First-principles data

crystal	method	remark	zero-point energy correction at the permeation transition state relative to the free gas [eV]
one N2 molecule on free-standing pristine graphene	r²SCAN+rVV10	bonds of the sheet break open; the gas bonds to the opening on its way, and may stay there	0.187